First-principles data

## CuGa2PN4 [I-42m]
the RPA on formation and cohesion (on r²SCAN's orbitals) results
formation energy by the RPA: -0.45 eV per atom
cohesive energy by the RPA: 4.34 eV per atom

## Al2Ge [P4/nmm]
the RPA on formation and cohesion (on r²SCAN's orbitals) results
formation energy by the RPA: 0.15 eV per atom
cohesive energy by the RPA: 3.28 eV per atom